DFT results

Al3As2P (I-4m2, tetragonal), ε_[100] = +1.5%, uniaxial by PBE+D3(BJ) → energy relative to the unstrained cell 1.744 meV/atom, uniaxial stress, positive in tension 1.684 GPa